| Compound | Symmetry | System | Method | Remark | Result |
|---|---|---|---|---|---|
| gaseous ClNO2 | - | name: nitryl chloride | ωB97M-V//ωB97X-D3(BJ) | - | O 2p share of the extra electron's orbital in the much stretched anion 56 %; N 2p share of the extra electron's orbital in the much stretched anion 22 %; N 2s share of the extra electron's orbital in the much stretched anion 14 %; share of the extra electron's orbital in the much stretched anion that lies outside the free atoms' occupied shells 5 %; root-mean-square radius of the extra electron's orbital in the much stretched anion 1.4 Å |
| InGaZnO4 in a low-density amorphous state at 5.24 g/cm³ | - | O atom (of a hydroxyl; neighbours In at 2.07 Å (which has 6 O), In at 2.11 Å (6 O); H at 0.977 Å; 0.98 Å from the defect) at an O vacancy holding two H (charge +2; as one H on metal and a hydroxyl; the missing O was bonded to 2 Ga and 2 Zn; nearest metals Ga at 1.8 Å, Ga at 1.9 Å, Zn at 2.6 Å, Zn at 3.4 Å and Zn at 3.6 Å) | HSE06 ΔSCF on r2SCAN geometries | a learned potential made the glass; includes a lasting rearrangement of the glass; without the cell's charged background, about 0.2 eV higher per unit of positive charge | core-level O 1s binding-energy shift (relative to its element's mean in the defect-free film) 0.86 eV |
| α-cristobalite SiO2(101) surface with 4.9 single silanol groups per nm² | - | Cl atom (in C3H7Cl3MoO; bonded to Mo; accepting an H bond from O; one of 3 alike) of the adsorbed product of the step O-MoCl4* + iPrOH → O-MoCl3(OiPr)* + HCl (earlier: MoCl5 binds at O-H and loses Cl as HCl), coverage 0.61 per nm² | r2SCAN on r2SCAN+rVV10 geometries | the product may have lower forms | Bader charge of Cl (ground state) -0.55 e; Bader charge of Cl (with the core hole, counting its charge) 0.07 e; adsorbate's gain of Bader electrons with the core hole (which overstates the charge transfer) 0.16; range of the initial-state Cl 2p3/2 shifts over the like atoms (highest less lowest) 0.59 eV |
| Ru(10-11) with adsorbed CHCHCCHCHC | - | - | r2SCAN+rVV10//rev-vdW-DF2 | the same calculation in rev-vdW-DF2 missed its lab check | formation energy (against CH4(g) and H2(g)) 4.72 eV |
| a single Cu adatom on one layer of pseudomorphic Nb on Mo(110) | - | - | transition-state theory on PBEsol with r2SCAN+rVV10's prefactor | not checked against measurements; the added element's arrangement is assumed | rate per path of hopping in the easiest direction (25 °C) 4.2e+07 s⁻¹; rate per path of hopping in the easiest direction (100 °C) 3.3e+08 s⁻¹; rate per path of hopping in the easiest direction (250 °C) 3.5e+09 s⁻¹; rate per path of hopping in the easiest direction (400 °C) 1.3e+10 s⁻¹ |
| ferroelectric orthorhombic zirconium oxide | - | Au at an interstitial site | DD-RSH-CAM | the guest may have taken a host atom's site | distance from the Au atom to its nearest neighbour, O (charge -1) 2.35 Å |
| gaseous ZnMe(nPr) | - | name: methyl(propyl)zinc | ωB97M-V//ωB97X-D3(BJ) | - | vertical ionization energy 8.96 eV |
| gas-phase reaction Ru(EtCp)2 + H2 → Ru(EtCp)H + EtCpH | - | - | ωB97M(2)//PBE0-D3(BJ) | not checked against measurements; far from the other functionals | reaction enthalpy at 298 K 391.2 kJ/mol |
| 4H-SiC | P63mc | Ti on Si's site next to interstitial H, 4H polytype, charge -1, Cs symmetry, local vibrational mode: the 2nd highest of 3 | r²SCAN | - | isotope shift of the harmonic wavenumber (D in place of the defect's H) -326.6 cm-1; harmonic H/D wavenumber ratio (D in place of the defect's H) 1.333 |
| hydroxylated monoclinic HfO2(-111), with 2.3 terminal OH and 2.3 bridging OH per nm² | - | surface O atom (bonded to 3 Hf, and to Mo of the adsorbate; 1.0 Å below the adsorbate-free surface's top heavy atom) beside the adsorbed product of the step O-H* + MoCl5 → O-MoCl4* + HCl, coverage 0.76 per nm² | PBEsol ΔSCF on r2SCAN+rVV10 geometries | its lab check passed, but had no case like this; the product may have lower forms | core-level O 1s binding energy (from the vacuum level of the adsorbate-free surface, calibrated to one measured line) 535.71 eV; core-level O 1s binding-energy shift (relative to the substrate's own line) 0.36 eV |
| amorphous Si3N4 with 4.3 NH2 and 4.3 NH per nm², carrying the product of N-H* + MoO2Br2 → N-MoO2Br* + HBr | - | reaction MoO2Br* + H2 → MoHO2* + HBr, 1.16 nm² cell, gas at 10 Pa | transition-state theory on ωB97M-V//r2SCAN+rVV10 | not checked against measurements; its edge-sharing tetrahedra may be unusually reactive; one patch of a glass that a learned potential made; the precursor's own reaction is doubtful; the slab has a lower form | Arrhenius activation energy of the reaction from the adsorbed state (250 °C) 1.23 eV; log10 of the rate constant of the reaction from the adsorbed state in s⁻¹ (250 °C) -1.9; log10 of the reaction probability per collision (250 °C) -14.4 |
| Al2O3/GaN(0001) interface with a nearby oxygen vacancy | - | 2.9 Å into the amorphous Al2O3 from interface 2, the N face, (000-1), of GaN against Al2O3, at a site bonded to 3 Al | HSE06 | one site in one model | net spin moment (charge state +2) 0.00 μB; shortest distance across the vacancy, Al-Al (charge state +2) 3.34 Å |